Simulation summary

## amorphous In-Ga-Zn oxide (In:Ga:Zn = 1:3:6), In atom (neighbours O at 2.03, 2.13, 2.23 and 2.26 Å; nearest metal Zn at 2.82 Å; 2.15 Å from the defect) with the most spin in its sphere at an O vacancy (charge +1; the missing O was bonded to 1 In, 1 Ga and 1 Zn; nearest metals In at 2.1 Å, Ga at 2.2 Å, Zn at 2.4 Å, Zn at 3.2 Å and Ga at 3.2 Å)
HSE06 on r²SCAN geometries results
remark: not checked against measurements; a learned potential made the glass; it may ionize in a larger cell; this method's Ga and In couplings were 30 to 70% too small in two measured radicals; the isotropic part lacks core polarization; this form is never the stable one in HSE06
isotropic ¹¹⁵In hyperfine coupling: 4923 MHz
principal ¹¹⁵In hyperfine value (smallest in size): 4830 MHz
principal ¹¹⁵In hyperfine value (middle in size): 4831 MHz
principal ¹¹⁵In hyperfine value (largest in size): 5107 MHz

## gaseous RhBr(CO)3⁺, doublet, cation of: bromotricarbonylrhodium
ωB97X-D3(BJ) results
Hirshfeld charge on the Rh atom: 0.45 e
Hirshfeld charge on the Br atom: -0.02 e
Hirshfeld charge on each carbonyl ligand: 0.19 e
Hirshfeld spin population on the Rh atom: 0.76
Hirshfeld spin population on the Br atom: 0.22
Hirshfeld spin population on each carbonyl ligand: 0.02

## reaction 48/13 Al3Ta(s) + Ta((CH3)3CN)(N(CH3)2)3(g) → 23/13 Al4C3(s) + 4 AlN(s) + 61/13 TaC(s) + 27/2 H2(g)
r²SCAN+rVV10//rev-vdW-DF2 results
remark: this method missed its lab check, putting depositions too far uphill
electronic reaction energy: -10.82 eV
reaction free energy with each gas at 1 bar (200 °C): -20.27 eV
reaction free energy with each gas at 1 bar (300 °C): -21.60 eV
reaction free energy with each gas at 1 bar (400 °C): -22.96 eV

## bare (110) face of molybdenum, reaction Mo(CO)6 → Mo(CO)5* + CO* at a full inhibitor layer of 1,2,4-triazole (bound by triazole → C2H3N3*; 2.6 per nm²), 1.54 nm² periodic slab model
optB88-vdW//r²SCAN+rVV10 results
remark: not checked against measurements; other bonds change too; the inhibitors move aside, over an unknown barrier
reaction energy (from the separated reactants to the adsorbed products): -1.66 eV

## α-cristobalite SiO2(101) with 4.9 single silanols per nm², etch step (*O)2(*S)SiF + HF(g) → (*O)2SiF2 + *SH (HF breaking the Si-S back bond; S in place of one of the site's O neighbours), 1.63 nm² cell
transition-state theory on HSE06-D3(BJ)//r²SCAN+rVV10 with a ωB97M-V cluster correction results
remark: r2SCAN+rVV10 missed its lab check on barriers; a higher saddle may lie on the way
log10 of the rate of crossing the barrier in s⁻¹ (from the gas at 1 Torr, per free site, 250 °C): -7.7
log10 of the rate of crossing the barrier in s⁻¹ (from the gas at 1 Torr, per free site, 600 °C): -3.6
log10 of the rate constant of crossing the barrier in s⁻¹ (from the adsorbed state, 25 °C): -16.2
log10 of the rate constant of crossing the barrier in s⁻¹ (from the adsorbed state, 250 °C): -3.8
log10 of the rate constant of crossing the barrier in s⁻¹ (from the adsorbed state, 600 °C): 2.8

## gaseous Sn(OH)(Me-amd), name: (N,N'-dimethylacetamidinato)(hydroxo)tin
ωB97M-V without VV10//ωB97X-D3(BJ) results
remark: not checked against measurements
mean static electronic polarizability: 16.8 Å³

## GaAs, N on the As site next to a Ga monovacancy, charge -2, spin 1/2, about C1 symmetry, nucleus: As with 3 Ga at 2.43 to 2.47 Å, 3.52 Å from the atom with the most spin
PBEsol on HSE06 geometries results
remark: the isotropic part lacks core polarization; in a test radical the isotropic part was over 25% off the all-electron value
isotropic ⁷⁵As hyperfine coupling a: 275 MHz
axial ⁷⁵As hyperfine coupling b (A∥ = a + 2b): 55.8 MHz

## [Ru(OH)4(H2O)2]− in water, octahedral structure, 2S + 1 = 2
ωB97M-V/SMD//B3LYP-D4 with 12 explicit outer waters results
mean total intrinsic atomic orbital charge on the outer waters: -0.48 e

## dissociation of [Ga(NH3)(H2O)5]³⁺ into [Ga(NH3)(OH)(H2O)4]²⁺ and H⁺ in water
ωB97M-V/C-PCM//B3LYP-D4 with no outer waters and a literature proton hydration energy results
remark: the same calculation in ωB97M-V/SMD missed its lab check
pKa at 25 °C: -10.7

## gas-phase dissociation nPrCHO⁺ → nPr⁺ (rearranged) + HCO, parent molecule: butanal
ωB97M-V//ωB97X-D3(BJ) results
remark: not checked against measurements
dissociation energy at 0 K: 0.92 eV

## gaseous IrMeF3⁻, triplet, anion of: trifluoro(methyl)iridium
ωB97X-D3(BJ) results
lowest Hirshfeld spin population on one F atom: 0.06
highest Hirshfeld spin population on one F atom: 0.15

## gas-phase dissociative ionization e⁻ + GaH(NEtMe) → GaH + NEtMe⁺ (rearranged) + 2 e⁻
PBE0-D3(BJ)//ωB97X-D3(BJ) results
remark: not checked against measurements
thermochemical threshold energy at 0 K: 6.88 eV